Computed values

At the LC-ωPBE-D3(BJ)/SMD//B3LYP-D4 with no outer waters level, the aqueous conversion of [Ba(C2HO4)(H2O)7]⁺ (tricapped trigonal prismatic, singlet, ligand bound by 2 carboxyl O, protonated at carboxyl O) to [Ba(C2HO4)(H2O)6]⁺ (dodecahedral, singlet, ligand bound by 2 carboxyl O, protonated at carboxyl O) (balanced by liquid water; ligand, in any protonation state: oxalate) (remark: not checked against measurements) shows a standard Gibbs free energy change at 25 °C of -1.3 kJ mol⁻¹. At the PBE0-D3(BJ)/SMD//B3LYP-D4 with no outer waters level, the aqueous conversion of [Ti(C4H4O6)(H2O)4]⁺ (octahedral, doublet, ligand bound by 1 alcohol O and 1 carboxyl O, protonated at alcohol O and carboxyl O) to [Ti(C4H4O6)(H2O)5]⁺ (pentagonal bipyramidal, doublet, ligand bound by 1 alcohol O and 1 carboxyl O, protonated at alcohol O and carboxyl O) (balanced by liquid water; ligand, in any protonation state: L-tartrate) (remark: not checked against measurements) shows a standard Gibbs free energy change at 25 °C of 29.4 kJ mol⁻¹. According to r²SCAN-D4/SMD//B3LYP-D4 with no outer waters, the aqueous conversion of [Sn(C2O4)(OH)]⁻ (distorted trigonal pyramidal, singlet, ligand bound by 2 carboxyl O) to [Sn(C2O4)(OH)(H2O)]⁻ (seesaw, singlet, ligand bound by 2 carboxyl O) (balanced by liquid water; ligand, in any protonation state: oxalate) (remark: not checked against measurements) has a standard Gibbs free energy change at 25 °C of 5.9 kJ mol⁻¹. At the PBE0-D3(BJ)/SMD//B3LYP-D4 with no outer waters level, the aqueous conversion of [Ag(C10H12N2O8)(H2O)]³⁻ (roughly trigonal bipyramidal, singlet, ligand bound by 2 amine N and 2 carboxyl O) to [Ag(C10H12N2O8)]³⁻ (trigonal prismatic, singlet, ligand bound by 2 amine N and 4 carboxyl O) (balanced by liquid water; ligand, in any protonation state: ethylenediaminetetraacetate) (remark: not checked against measurements) shows a standard Gibbs free energy change at 25 °C of -3.5 kJ mol⁻¹.